r2SCAN meta-GGA run on cubic Y2O3 (space group Ia-3), Sb on Y's site, on the Y site with 6 O neighbours at a mean 2.28 Å, net spin 0 μB at charge +2 and 1 μB at charge +1 (remark: one charge is never the lowest (negative U)) finished: offset ΔQ of the potential energy curve minima for charge states +2 and +1 = 1.97 amu^½ Å, max. atomic displacement, +2/+1 = 0.22 angstrom
DD-r2SCAN run on cubic diamond (carbon), substitutional N, spin state with total moment 0 μB for defect charge +1 and 1 μB for defect charge 0 finished: offset ΔQ of the potential energy curve minima for charge states +1 and 0 = 1.44 amu^½ Å, max. atomic displacement, +1/0 = 0.25 angstrom